Calculated properties

[DFT (PBE)] Bi3SbSe6, sheet, +1% uniaxial strain in its plane, at right angles to a shortest lattice vector: E_vac − E_VBM = 5.52 eV